DFT results

optB86b-vdW run on trigonal K₂Sn₂PSb (P3m1) (remark: doubtful: it includes the strain energy of another functional's geometry) finished: formation energy from the elements = -0.36 eV per atom
r2SCAN meta-GGA run on rhombohedral In₄Ga₃P₇ (R3m) finished: formation energy from the elements = -0.40 eV per atom
AM05 run on monoclinic Li₂YInSeS₃ (Pm) finished: formation energy from the elements = -1.29 eV per atom
DFT (PBEsol) run on orthorhombic LaYPtRh (Amm2) finished: formation energy from the elements = -0.94 eV per atom
DFT (PBEsol) run on NbNiSi (P-62m) finished: formation energy from the elements = -0.71 eV per atom
HSE06 hybrid DFT run on monoclinic Ti₄MoWAl₆ (C2/m) finished: formation energy from the elements = -0.35 eV per atom
DFT (PBEsol) run on hexagonal MoPdGe (P-62m) finished: formation energy from the elements = -0.17 eV per atom
optPBE-vdW run on tetragonal ZrFeNiSi₂ (I-4m2) finished: formation energy from the elements = -0.67 eV per atom